DFT results

Mo1 Ni1 V1 [P4/nmm] by DFT (r2SCAN) → dNN(V–Ni) 2.47 Å, nearest-neighbour Mo–Mo distance 2.67 Å